- strontium zinc oxide (SrZn2O3) (space group Immm, no. 71): GGA-PBEsol reciprocal of the direction-averaged inverse hole effective mass 1.003 m_e, Voigt–Reuss–Hill shear modulus 57.36 GPa, VRH Young's modulus 150.1 GPa, ν (Hill average) 0.308, longitudinal sound speed in the polycrystalline material 5.848 km s⁻¹
- hexagonal Be3N2, ε_biax = +1.5% in the (0001) plane: rMS-RPBEl reciprocal of the direction-averaged inverse hole effective mass 0.758 m_e, ΔE vs. the undeformed cell 4.958 meV atom⁻¹, half-trace of the in-plane stress tensor (compression negative) 7.817 GPa
- CdCaPH (space group P63mc, no. 186): GGA-PBEsol reciprocal of the direction-averaged inverse hole effective mass 0.573 m_e
- C2As2O6S2 (space group C2/c, no. 15), at 6 GPa: r²SCAN+D4+SOC reciprocal of the direction-averaged inverse hole effective mass 0.816 m_e
- rubidium potassium lithium phosphide (RbKLiP) (space group P63mc, no. 186): DFT-LDA (remark: doubtful: it relaxed to a cell whose proportions differ from the given one's by over 8%) reciprocal of the direction-averaged inverse hole effective mass 1.035 m_e
- C30H36Br2N2O4 (space group P-1, no. 2): r²SCAN+D4 reciprocal of the direction-averaged inverse hole effective mass 3.389 m_e
- Ga2In2SSe5 (space group Cm, no. 8): r²SCAN+D3(BJ) reciprocal of the direction-averaged inverse hole effective mass 0.559 m_e
- C2I4O2Pt2 (space group C2/c, no. 15), at 4 GPa: r²SCAN+D3(BJ) reciprocal of the direction-averaged inverse hole effective mass 1.456 m_e
- foordite (Nb2SnO6), uniaxially strained by -3.6% along [100], zero transverse strain: r²SCAN reciprocal of the direction-averaged inverse hole effective mass 0.803 m_e, ΔE vs. the undeformed cell 11.67 meV atom⁻¹, uniaxial tensile stress (negative in compression) -7.657 GPa
- ordered Hf0.125Ti0.875O2 (space group P1, no. 1), -1% axial strain in the [001] direction: r²SCAN reciprocal of the direction-averaged inverse hole effective mass 1.609 m_e, ΔE vs. the undeformed cell 0.658 meV atom⁻¹, uniaxial tensile stress (negative in compression) -1.713 GPa
- moganite (SiO2), ε_biax = +0.8% in the (010) plane: GGA-PBEsol (remark: doubtful) reciprocal of the direction-averaged inverse hole effective mass 2.934 m_e
- potassium thallium oxide (KTlO) (space group C2/m, no. 12): N12 reciprocal of the direction-averaged inverse hole effective mass 1.724 m_e